The (11-20) surface plane of hexagonal MoRu2Co intermetallic (P-6m2) (4.0 Å slab) was studied in HSE06, where its average DOS within approximately ±0.2 eV of the Fermi level equals 0.317 states/eV per atom, its spin polarization near the Fermi level equals -5.42 % and its highest spin moment of any atom equals 2.270 μ_B.
Within r2SCAN, the (11-20) surface plane of trigonal rubidium magnesium rhodium chloride (RbMgRhCl6) (P312) (12.5 Å slab) is found to have a computed E_g^dir of 1.264 eV.
Within PBEsol, the point defect Ge_As in monoclinic Bi3AsS3 (P21/m) (sublattice concentration 1/4) is found to have a substitutional energy of 1.09 eV.
The neutral point defect V_Se (site 1 of 4) in monoclinic W3SnS4Se4 (Pm) (24-atom cell, chemical potentials of the pure elements) was studied in rVV10, where its E_form equals 0.39 eV.
tetragonal copper indium aluminum telluride (Cu2InAlTe4) (I-42m) was studied in optPBE-vdW, where its direction-averaged hole mass m_h (harmonic mean) equals 0.142 m_0.
Within r2SCAN, the neutral point defect V_Sc (next to 1 Au, 3 S and 2 Se) in monoclinic Sc4AuSeS2 (P2/m) (periodic cell with 32 atoms) is found to have a mean outward displacement of first-shell atoms from the defect site of 0.005 Å and a maximum host-atom displacement of 0.142 Å.
Within HSE06, the point defect Cl_F in tetragonal BaCuSeF (P4/nmm) (sublattice concentration 1/8) (remark: doubtful: it includes the strain energy of another functional's geometry) is found to have a substitutional energy of 3.04 eV.
Within PBEsol, the point defect Pd_Cu in orthorhombic Y2ScNiCu2Al3 (Amm2) (sublattice concentration 1/8) is found to have an average DOS within approximately ±0.4 eV of the Fermi level of 0.729 states/eV per atom.
a (010)-oriented monoclinic PbSnSTe surface (Cm) (4.3 Å slab) was studied in HISS, where its electron affinity (EA) equals 3.31 eV.
The neutral point defect V_In (site 3 of 3) in trigonal In3Ga3AsSb5 (P3m1) (periodic cell with 36 atoms) was studied in r2SCAN, where its computed E_LUMO − E_HOMO equals 0.000 eV.
The (11-20) surface plane of rhombohedral NiCuAl3 intermetallic (R3m) (4.2 Å slab) was studied in HSE06 (remark: doubtful), where its average DOS within approximately ±0.2 eV of the Fermi level equals 0.498 states/eV per atom.
The point defect Sb_S (site 1 of 2) in a sheet of TiS2I2 (sublattice concentration 1/12) was studied in r2SCAN, where its total spin moment per cell equals 1 μ_B and its highest spin moment of any atom equals 0.236 μ_B.
A thin film exposing the (10-10) face of MgZrAl intermetallic (ca. 14 Å thick, in the ordered crystal's own setting, outermost Al sites occupied by In) was studied in HSE06, where its work function Φ equals 4.02 eV.
A neutral Cl vacancy in CuH3NCl (I213) (48-atom cell) was studied in PBEsol, where its total spin moment per cell equals 1 μ_B and its highest spin moment of any atom equals 0.117 μ_B.
monoclinic tungsten aluminum indium oxide (W2AlInO8) (Cm) was studied in revTPSS (remark: doubtful: it includes the strain energy of another functional's geometry), where its formation energy equals -2.08 eV per atom.
Within r2SCAN+rVV10, Zr3FeCu (C2/m) is found to have an average DOS within approximately ±0.2 eV of the Fermi level of 0.914 states/eV per atom.
The point defect In_Nb in monoclinic YNbO4 (sublattice concentration 1/4) was studied in PBEsol, where its total spin moment per cell equals 2 μ_B and its highest spin moment of any atom equals 0.460 μ_B.
Within HSE06, a (100)-oriented TlSe-type In0.5Ga0.5Te surface (16.5 Å slab) is found to have an electron affinity (EA) of 4.80 eV.
The neutral point defect V_Ta in rhombohedral magnesium tantalum titanium nitride (Mg4Ta3TiN8) (R-3m) (periodic cell with 32 atoms) was studied in HSE12s, where its average DOS within approximately ±0.4 eV of the Fermi level equals 0.095 states/eV per atom.
The (001) surface plane of monoclinic rhodium tantalum oxide (RhTaO4) (P2/c) (7.7 Å slab) was studied in r2SCAN, where its specific surface energy equals 1.86 J/m^2.
The neutral point defect V_Fe (site 2 of 3) in tetragonal Ti4Fe3Pd intermetallic (P4/mmm) (periodic cell with 32 atoms) was studied in TM, where its average DOS within approximately ±0.4 eV of the Fermi level equals 0.805 states/eV per atom, its spin polarization near the Fermi level equals 19.88 %, its total spin moment per cell equals 3.419 μ_B and its highest spin moment of any atom equals 1.157 μ_B.
a (11-20)-oriented trigonal PbGeTeO6 surface (P312) (5.1 Å slab) was studied in HISS+SOC, where its ionization potential (IP) equals 8.27 eV.
Ni6Ge2Si (P-62m) was studied in LDA (remark: doubtful: it includes the strain energy of another functional's geometry), where its formation energy equals -0.41 eV per atom.
The point defect Si_Sn (site 4 of 4) in trigonal Au5Cu3Sn8 intermetallic (P-3m1) (sublattice concentration 1/24) was studied in PBEsol, where its substitutional energy equals 0.71 eV.
Within HSE06, Cs3CoCl5 (I4/mcm) is found to have a lattice constant a of 9.383 Å and a c lattice constant of 14.73 Å. When it is measured, a = 9.232, c = 14.554 Å (single crystal, X-ray diffraction).
monoclinic Zr8N2O (C2/m) was studied in MACE-MPA-0 (machine-learned potential), where its lowest ω_opt(Γ) (< 0 if imaginary) equals 52.10 cm-1.
Within HSE06, monoclinic Ag2CdSnTeS2Se (Cm) is found to have a volume per atom of 27.7 Å^3/atom.
The point defect Co_Ni in tetragonal nickel rhodium sulfide (NiRh2S4) (I41/amd) (sublattice concentration 1/4) was studied in PBEsol, where its substitutional energy equals 0.11 eV.
The neutral point defect Sb_As (site 3 of 3) in monoclinic Ga7P3As3Sb (Cm) (42-atom cell, chemical potentials of the pure elements) was studied in PET-OMat-S+D3(BJ) (machine-learned potential), where its E_form equals 0.68 eV.
Within r2SCAN+SOC, a neutral Ti vacancy (14-fold site) in Ti3Pt4Si4 (C2/m) (33-atom cell) is found to have an average DOS within approximately ±0.4 eV of the Fermi level of 0.421 states/eV per atom.
The point defect Hf_Ta in trigonal tantalum niobium molybdenum phosphide (TaNbMoP3) (P3m1) (sublattice concentration 1/4) was studied in r2SCAN, where its substitutional energy equals -0.51 eV.
A neutral Pt-on-As antisite in YPt5As (P4/mmm) (28-atom cell, from the pure elements) was studied in HSE06 (remark: doubtful: it includes the strain energy of another functional's geometry), where its E_form equals 2.25 eV.